niobium nitride NbN (P-6m2, No. 187), V_Nb–O complex, O coordinated by 2 Nb and 4 N
functional: PBEsol on rescaled r2SCAN geometries
remark: not checked against measurements
vacancy trapping energy of interstitial oxygen neglecting zero-point energy (positive when trapping is favorable): 1.06 eV
zero-point-corrected vacancy binding energy E_bind of interstitial O (ZPE from r2SCAN, positive when binding is favorable): 1.09 eV